Computed values

At the r2SCAN+U level, Na₂Ni(SeO₄)₂ [No. 2] shows a Ni atomic magnetic moment μ(Ni) of 1.70 Bohr magnetons.
At the r²SCAN level, Cu₃FeS₄ [No. 215] shows a volume per atom of 18.9 Å^3/atom.
At the r²SCAN level, AcAlF₆ [No. 166] shows a mean atoms-in-molecules (AIM) charge on Al of 2.64 e, a mean atoms-in-molecules (AIM) charge on Ac of 2.56 e and a mean atoms-in-molecules (AIM) charge on F of -0.87 e.
According to r²SCAN, CsKHgO₂ [No. 107] has a DOS effective mass md* of the conduction band of 3.2 m_e, an effective density of states in the conduction band at 300 K of 1.5e+20 cm⁻³, an energy separation to the next conduction band of 1.57 eV, an effective mass (holes) of 1.9 m_e, a mh* (DOS) of 4.8 m_e and a valence band effective density of states Nv at 300 K of 2.6e+20 cm⁻³.
According to r2SCAN+U, Cs2UBr6 [Fm-3m] has a modulus of rigidity (G) of 5.3 GPa, an elastic modulus (E) of 13.6 GPa, a Poisson's coefficient ν of 0.29, a density ρ of 4.62 g cm⁻³, a bulk modulus under hydrostatic loading of 10.7 GPa and a universal anisotropy factor AU of 0.54.
At the r2SCAN+rVV10 shifted to the HSE06 gap level, C16H12Cl3NO3 [P-1] shows a direct optical absorption onset E_onset at 1 μm⁻¹ of 3.81 eV, a calculated absorption onset relative to the band gap of 0.01 eV, a direct optical absorption onset E_onset at 10 μm⁻¹ of 4.24 eV, an α_direct at λ = 589 nm of 0.00 per μm and an ideal solar cell efficiency η (thickness L = 0.5 μm, direct absorption) of 0.2 %.
At the r2SCAN+U level, monoclinic sodium nickel oxide shows a Pugh ratio (K/G) of 1.57, a compressional wave velocity of 6.98 km/s, a transverse elastic wave velocity vt of 4.10 km/s, a Debye sound velocity vD of 4.54 km/s, a characteristic Debye temperature Θ of 631 K and a minimum lattice thermal conductivity κ_min of 1.8 W/(m·K).
According to r2SCAN+rVV10, FrYS₂ [No. 166] has a volume per atom of 29.4 Å^3/atom.
At the r2SCAN+rVV10 level, Mg5GeBr12 [C2/m] shows an effective hole mass along a direction 5° from the a axis of 2.0 m_e, an effective mass of holes in the b direction of 2.1 m_e and a valence-band hole effective mass at an angle of 5° to the reciprocal axis c* of 12 m_e.
At the r²SCAN level, Fe₆Al₂B [No. 225] shows a real part of the relative permittivity at 633 nm of -4.5 and an imaginary part of the relative permittivity at 633 nm of 18.
According to r2SCAN+U, BaCa₂VF₈ [No. 10] has an elastic constant C11 of 87.2 GPa, an elastic constant C12 of 52.3 GPa, an elastic constant C13 of 48.6 GPa, an elastic constant C22 of 127 GPa, an elastic constant C23 of 53.4 GPa and an elastic constant C33 of 142 GPa.
According to r²SCAN, Ag₉Zn₂Ga [No. 123] has a density of states at the Fermi level of 0.28 per eV per atom.
At the r²SCAN level, TiW₆Cr [No. 123] (remark: metallic, and in good metals electrons carry most of the heat) shows a Pugh ratio (K/G) of 2.27, a compressional wave velocity of 5.25 km/s, a transverse elastic wave velocity vt of 2.77 km/s, a Debye sound velocity vD of 3.09 km/s, a characteristic Debye temperature Θ of 371 K and a minimum lattice thermal conductivity κ_min of 0.97 W/(m·K).
According to r²SCAN, CuCNH₂S₂ [No. 19] has a modulus of rigidity (G) of 17.9 GPa, an elastic modulus (E) of 45.0 GPa, a Poisson's coefficient ν of 0.26, a density ρ of 2.76 g cm⁻³, a bulk modulus under hydrostatic loading of 29.1 GPa and a universal anisotropy factor AU of 0.63.
According to r²SCAN, Pd₂InSb [No. 187] has a colour parameter L* of 80, a redness (a*) of -2, a CIELAB b* of -1 and a CIE 1976 a,b chroma of 3.
According to r²SCAN, BaMgPtAg [No. 160] (remark: metallic, and in good metals electrons carry most of the heat) has a Pugh ratio (K/G) of 2.05, a compressional wave velocity of 3.27 km/s, a transverse elastic wave velocity vt of 1.78 km/s, a Debye sound velocity vD of 1.98 km/s, a characteristic Debye temperature Θ of 199 K and a minimum lattice thermal conductivity κ_min of 0.43 W/(m·K).
According to r2SCAN+rVV10 shifted to the HSE06 gap, C₁₃H₁₂BrN₃O₄ [No. 9] has a direct optical absorption onset E_onset at 1 μm⁻¹ of 3.67 eV, a calculated absorption onset relative to the band gap of 0.01 eV, a direct optical absorption onset E_onset at 10 μm⁻¹ of 3.73 eV, an α_direct at λ = 589 nm of 0.00 per μm and an ideal solar cell efficiency η (thickness L = 0.5 μm, direct absorption) of 0.6 %.
According to r²SCAN, Ce₈CN₃Cl₄ [No. 166] has a closest Ce–N contact distance of 2.51 Å, a closest Ce–C contact distance of 2.55 Å and a closest Ce–Cl contact distance of 3.04 Å.
According to r²SCAN, V₂Pd₉Bi [No. 123] has a total DOS at the Fermi energy calculated with SOC of 0.65 per eV per atom.
According to r2SCAN+rVV10, K4GeSiSe6 [P1] has a me* of 1.40 m_e.
According to r²SCAN, Ti8C4O3 [C2/m] has a colour parameter L* of 76, a redness (a*) of -1, a CIELAB b* of 11 and a CIE 1976 a,b chroma of 12.
At the r²SCAN level, Zr₃Co₂RhGa₃ [No. 189] shows an average QTAIM atomic volume of Zr of 14.0 Å^3, an average QTAIM atomic volume of Co of 17.3 Å^3, an average QTAIM atomic volume of Rh of 19.2 Å^3 and an average QTAIM atomic volume of Ga of 16.1 Å^3.
According to r2SCAN+rVV10, Ba₂LaMnSe₅ [No. 36] has a distance to the convex hull of 76 meV per atom, a crystal binding energy relative to isolated atoms of 4.75 eV/atom and a density ρ of 5.29 g cm⁻³.
At the r²SCAN level, TiRh3Ga2 [P4/mmm] shows a formation energy from the elements of -0.79 eV/atom.